{"formula": "O vacancy with added 2 F near the interface of SiO2 on Si(001) (model 2)", "case": "5.2 Å into the a-SiO2 from interface 1", "xc": "HISS", "remark": "one site in one model; not checked against measurements", "binding energy (positive if bound) relative to 2 free F atoms (charge 0 before and after) [eV]": 11.67, "binding energy (positive if bound) relative to 2 free F atoms (Fermi level at the VBM of Si) [eV]": 11.67, "binding energy (positive if bound) relative to 2 free F atoms (Fermi level at mid-gap of Si) [eV]": 11.67, "binding energy (positive if bound) relative to 2 free F atoms (Fermi level at the CBM of Si) [eV]": 11.67}
{"formula": "an O vacancy with added 2 F near the interface of amorphous ZrO2 on amorphous Al2O3", "case": "0.1 Å into the amorphous Al2O3 from interface 1", "xc": "DFT-r2SCAN", "remark": "one site in one model; a nearby site is lower; a lower state of another sort isn't counted; its depth differs with its charge; not checked against measurements", "binding energy (positive if bound) relative to 2 free F atoms (charge 0 before and after) [eV]": 12.87}
{"formula": "O vacancy with added 2 F near the interface of amorphous Al2O3 on SnO(001)", "case": "in the SnO, 2.7 Å away from interface 1", "xc": "HISS", "remark": "one site in one model; its depth differs with its charge; not checked against measurements", "binding energy (positive if bound) relative to 2 free F atoms (charge 0 before and after) [eV]": 10.28}
{"formula": "an O vacancy with added 2 F near the interface of SiO2 on the polar faces of 4H-SiC", "case": "0.7 Å into the amorphous SiO2 from interface 2, the C face, (000-1), of 4H-SiC against SiO2", "xc": "DFT-HSE06", "remark": "one site in one model; its depth differs with its charge; not checked against measurements", "binding energy (positive if bound) relative to 2 free F atoms (charge -1 before and after) [eV]": 9.73, "binding energy (positive if bound) relative to 2 free F atoms (Fermi level at the CBM of 4H-SiC) [eV]": 9.54}